Computed values

formula  method  remark  0 K thermochemical threshold energy [eV]
gas-phase ion-pair dissociation e⁻ + SnCl2(NH3) → SnCl(NH3)⁺ + Cl⁻ + e⁻  ωB97M-V//ωB97X-D3(BJ)  not checked against measurements  6.73